DFT results

Calculations on gas-phase fragmentation of the SnHCl⁻ anion to SnH⁻ and atomic chlorine with ωB97M-V//ωB97X-D3(BJ) (remark: not checked against measurements) yield a dissociation energy at 0 K of 4.16 eV.
Calculations on the conversion of HF and SiH$_{2}$F(GeH$_{3}$) to SiH$_{2}$F$_{2}$ and GeH$_{4}$ in an aqueous medium (in pure water, 1 M undissociated molecules, continuum solvation only) with PBE0-D3(BJ)/SMD//B3LYP-D4 (remark: checked against only a few measurements; the continuum hydrates HF too weakly) yield a Gibbs energy of reaction at 25 °C of -113.3 kJ/mol.